{"compound": "zinc-blende GaAs", "space_group": "F-43m", "system": "Ti on Ga's site, charge 0, spin 1/2, about D2d symmetry, nucleus: As with 3 Ga at 2.45 to 2.46 Å and 1 Ti at 2.51 Å, 2.51 Å from the atom with the most spin, mean of 4 alike", "method": "hybrid DFT (HSE06)", "quadrupole coupling eQVzz/h of ⁷⁵As [MHz]": -95.5, "field-gradient asymmetry η": 0.04, "net spin on the atom (in its Voronoi cell) [electrons]": -0.011, "net s spin on the atom (in its PAW sphere) [electrons]": -0.002, "net p spin on the atom (in its PAW sphere) [electrons]": -0.017, "net d spin on the atom (in its PAW sphere) [electrons]": 0.003}